We ran r2SCAN meta-GGA on substitutional F on the O site in amorphous In-Zn-O (In:Zn = 5:1) (O position with first-shell In at 2.09, 2.10, 2.16 Å in the undefected host, E_F at the CB minimum, (1/2)F2 and (1/2)O2 as energy references) (remark: a learned potential made the glass; not checked against measurements; one site in one model; may include the glass's own relaxation) and found that its formation energy (charge +1) is -1.53 eV.
We ran RPBE//rev-vdW-DF2 on SiH2OC(CH3)(CHC(CH3)(O)) adsorbed on the Mo(110) surface (remark: the same calculation in rev-vdW-DF2 missed its lab check) and found that its formation energy (against CH4(g), H2O(g), SiH4(g) and H2(g)) is 4.18 eV.
When an interstitial O2 molecule in amorphous In-Ga-Zn oxide (In:Ga:Zn = 3:2:1) (at a site beside a void where it rests at charge 0 as a triplet O2 molecule, with O bonded to In at 2.50 Å, and O bonded to no metal, Fermi level at the conduction band minimum, against O2 gas) is calculated with r2SCAN meta-GGA (remark: a learned potential made the glass; not checked against measurements, and a related check on crystals missed; without dispersion; one site in one model), the formation energy (charge 0) is 1.24 eV, the formation energy (charge -1) is 0.33 eV and the formation energy (charge -2) is 0.08 eV.
We ran HSE06 hybrid DFT on O-site vacancy in 2:1 In:Ga amorphous oxide (cation atomic ratio) (O site with 2 In + 2 Ga neighbours, averaged over 4 sites, E_F = CBM, ½O2 reference) (remark: a learned potential made the glass; not checked against measurements) and found that its formation energy (charge +2) is 2.56 eV.
When MoHCp adsorbed on Mo/Si-terminated tetragonal MoSi2(110) is calculated with RPBE//rev-vdW-DF2 (remark: the same calculation in rev-vdW-DF2 missed its lab check), the formation energy (against Mo(s), CH4(g) and H2(g)) is 5.47 eV.
When F on O's site in amorphous InGaZnO4 of low density (4.75 g/cm³) (at an O site originally bonded to Ga at 1.80 Å, Zn at 1.91 Å, Zn at 2.10 Å, Fermi level at the conduction band minimum, against ½F2 and ½O2) is calculated with HSE06 hybrid DFT (remark: a learned potential made the glass; not checked against measurements; one site in one model), the formation energy (charge +1) is -0.61 eV and the formation energy (charge -1) is 0.28 eV.
When CH2 adsorbed on Co(0001) is calculated with optB88-vdW//rev-vdW-DF2 (remark: the same calculation in rev-vdW-DF2 missed its lab check), the formation energy (against CH4(g) and H2(g)) is 0.91 eV.
We ran r2SCAN+rVV10//rev-vdW-DF2 on Ir(CH3C(O)CHC(CH2)O)(acac)2 adsorbed on Al/Ir-terminated IrAl(110) (acac: acetylacetonate) (remark: the same calculation in rev-vdW-DF2 missed its lab check) and found that its formation energy (against Ir(s), CH4(g), H2O(g) and H2(g)) is 16.35 eV.